DFT-r2SCAN run on Cd₂ZnS₂Te (#156), (112̄0)-oriented surface, thickness t = 4.1 Å finished: E_vac − E_CBM = 3.42 eV
DFT-PBEsol run on MgGeSb₂ (#156), (112̄0)-oriented surface, thickness t = 4.4 Å finished: VBM depth below vacuum = 5.12 eV
DFT-r2SCAN run on Mg₄Pd₃Au (#166) finished: D(E) averaged from about 0.2 eV below to about 0.2 eV above E_F = 0.320 states/eV per atom
DFT-PBEsol run on Cd₃ZnS₃Se (#8), Cu at the Zn position (Cu_Zn), on 1 of 4 sublattice sites (remark: doubtful: the moment doesn't fit the electron count, so bands are partly filled on this k-mesh) finished: computed largest spacing between adjacent energy levels near the Fermi level = 0.748 eV, computed energy gap between occupied and unoccupied states = 0.000 eV